Calculated properties

CuAl2 (space group I4/mcm), C16 structure, in shear on (110) along [001], other stresses relaxed by PBEsol → true stress in shear at 21% strain 7.05 GPa